First-principles data

LiGeS (P-3m1) by HSE -> magnetic moment 0.00 Bohr magnetons per atom